Simulation summary

## MnCr2TeO8 [Cmmm]
r2SCAN+SOC results
Mn orbital moment for magnetization along the b axis: -0.014 Bohr magnetons
orbital moment of Mn for c-axis magnetisation: -0.005 Bohr magnetons

## Na2Ni2TiS4 [C2/m]
r2SCAN+SOC results
Ti orbital moment for magnetization along the b axis: -0.003 Bohr magnetons
local orbital moment on Ni with [−0.10 0 1] as the spin quantisation axis: 0.066 Bohr magnetons
local orbital moment on Ti with [−0.10 0 1] as the spin quantisation axis: 0.002 Bohr magnetons